First-principles data

* amorphous InGaZnO₄ (a-InGaZnO₄), Ga atom (bonded to 5 O; 3.80 Å from the defect) at interstitial H (charge -1; as H on metal; nearest metals Zn at 1.6 Å, Ga at 1.7 Å, Zn at 3.0 Å, Zn at 3.2 Å and Ga at 3.3 Å): LAK on r²SCAN geometries (remark: such values missed their lab check; a learned potential made the glass; usually not the lowest form at this charge) quadrupole coupling C_Q of ⁷¹Ga 8.0 MHz